DFT results

With LDA, we obtain for a sheet of ZrSe$_{3}$ (#11) (2 ML) a conduction band minimum below the vacuum level of 5.12 eV.
Calculations on Na$_\text{Ti}$ in ilmenite-type ZnTiO$_{3}$ (site fraction 1/8) with SevenNet-0 (machine-learned potential) yield a substitutional energy of 9.33 eV.
Calculations on neutral Va$_\text{S}$ (site 6 of 6) in Cd$_{4}$Hg$_{3}$S$_{6}$Se (#160) (42-atom supercell, elemental reference states) with PBEsol yield a ΔE$_{f}$ of 1.99 eV.
Calculations on ScSb5Se3Te6 (Cm) with r2SCAN (remark: doubtful: it includes the strain energy of another functional's geometry) yield an E$_{form}$ of -0.43 eV atom⁻¹.